Computed values

When Co2Ni3Si10 (C2/m) is calculated with LDA, the density of electronic states g(E) within roughly 0.4 eV on either side of the Fermi level is 0.188 states/eV per atom.
When orthorhombic manganese disulphide (Pnma, orthorhombic) is calculated with LAK, the density of electronic states g(E) within roughly 0.4 eV on either side of the Fermi level is 0.205 states/eV per atom and the maximum spin magnetic moment on a single atom is 2.803 Bohr magnetons. In the lab, MnS2 (Pa-3) shows an ordered moment of 5 μB (for Mn, 4.2 K).
When hexagonal NbW2MoS8 (P-6m2, hexagonal) is calculated with LDA (remark: doubtful), the density of electronic states g(E) within roughly 0.4 eV on either side of the Fermi level is 0.188 states/eV per atom.
We ran PBEsol on β-Ta (P42/mnm) and found that its density of electronic states g(E) within roughly 0.4 eV on either side of the Fermi level is 0.871 states/eV per atom.